DFT results

r2SCAN+rVV10 on r2SCAN geometries predicts that an La atom dissolved interstitially in amorphous Y2O3 (net charge +3, Fermi energy at midgap, cell average over ground-state sites) (remark: not checked against measurements; a learned potential made the glass; the glass settled further in some cells) has an E_sol vs. bulk La of -5.73 eV and a solution energy with a gas-phase La atom as reference of -9.95 eV.
PBE0-D3(BJ) on r2SCAN+rVV10 geometries gives one He atom in amorphous-phase Sc2O3 (most stable site in a single supercell, center 2.08 Å from the nearest unperturbed host atom, shortest guest–host distance d(He–O) = 2.51 Å) (remark: not checked against measurements; a learned potential made the glass; bonds of the glass change) an energy of solution from the gas phase (negative if energetically favourable) of 0.30 eV.
DD-PBE0 on r2SCAN geometries predicts that an extra Y atom in amorphous silicon oxycarbide with 9% C and no H (charge 0, mean over cells' lowest sites) (remark: not checked against measurements; the glass is a bond-switching model) has a solution energy with a gas-phase Y atom as reference of -4.41 eV.
PBEsol on r2SCAN geometries predicts that an extra Sb atom in amorphous Ta4N5 (relaxed from the largest voids, mean over sites) (remark: not checked against measurements; a learned potential made the glass; an estimate, as the glass settled further at some sites) has an E_sol vs. bulk Sb of 1.18 eV.
PBEsol on r2SCAN geometries predicts that interstitial Os in Mo3Si in Pm-3n (remark: not checked against measurements; a lower, disordered structure isn't counted; it pushes an atom of Si off its site) has an E_sol(Os) vs. bulk Os of 7.03 eV.
RPBE on r2SCAN geometries gives an Si atom dissolved interstitially in amorphous Ru80P20 (relaxed from the largest voids, site-averaged) (remark: not checked against measurements; a learned potential made the glass) an E_sol vs. bulk Si of -0.60 eV.
HSE06 on r2SCAN geometries gives an Rh atom dissolved interstitially in amorphous Y2Si2O7 (net charge +3, Fermi energy at midgap, cell average over ground-state sites) (remark: not checked against measurements; a learned potential made the glass) a solution energy with a gas-phase Rh atom as reference of -1.00 eV.
RPBE on r2SCAN geometries predicts that Fe on Ir's site in IrAl in Pm-3m (remark: not checked against measurements; may not be converged with the cell's size) has a solution energy of Fe relative to bulk Fe and bulk Ir of 0.68 eV.
r2SCAN predicts that an Ir_N center in TiN in Fm-3m (rich limits from the elemental reference phases or the onset of spontaneous vacancy formation, neglecting secondary compound phases) (remark: not checked against measurements) has a heat of solution of bulk iridium at the Ti-rich limit of 4.83 eV and a heat of solution of bulk iridium at the N-rich limit of 7.04 eV.
PBEsol on rescaled r2SCAN geometries gives O bound to the Si vacancy in CoSi2 in Fm-3m (O coordination: 1 Si + 2 Co, incl. E_f of the Si vacancy, μ_O from O2(g), μ_Si from elemental Si) (remark: not checked against measurements) a solution energy without ZPE correction of 1.06 eV and a dissolution energy with r2SCAN zero-point correction of 1.10 eV.
r2SCAN+rVV10 on rescaled r2SCAN geometries gives P trapped at a vacancy of Hf in HfN in Fm-3m (P next to 1 N, including the vacancy's formation, P taken from P2 gas, removed Hf referred to the pure element) (remark: not checked against measurements) a solution energy without ZPE correction of 4.14 eV and a dissolution energy with r2SCAN zero-point correction of 4.18 eV.
RPBE on r2SCAN geometries gives K on Ti's site in Ti2N in P42/mnm (rich limits set by the pure elements or spontaneous vacancies, ignoring other compounds) (remark: not checked against measurements) a heat of solution of bulk potassium at the Ti-rich limit of 6.71 eV and a heat of solution of bulk potassium at the N-rich limit of 4.93 eV.
PBEsol on r2SCAN geometries predicts that a Ge_i center in RuSi in Pm-3m (remark: not checked against measurements; it pushes an atom of Si off its site) has an E_sol(Ge) vs. bulk Ge of 7.33 eV.
DD-PBE0 on r2SCAN geometries predicts that an extra Rh atom in amorphous SrTiO3 (charge +3, Fermi level at mid-gap, mean over cells' lowest sites) (remark: not checked against measurements; a learned potential made the glass) has a solution energy with a gas-phase Rh atom as reference of -2.90 eV.
DD-PBE0 on r2SCAN geometries gives an Ni atom dissolved interstitially in amorphous InGaZnO4 (net charge +2, Fermi energy at midgap, cell average over ground-state sites) (remark: not checked against measurements; a learned potential made the glass) a solution energy with a gas-phase Ni atom as reference of -6.27 eV.
r2SCAN predicts that Bi on Nb's site in Nb2N in P-31m (rich limits set by the pure elements or spontaneous vacancies, ignoring other compounds) (remark: not checked against measurements) has a heat of solution of bulk bismuth at the Nb-rich limit of 4.90 eV and a heat of solution of bulk bismuth at the N-rich limit of 3.32 eV.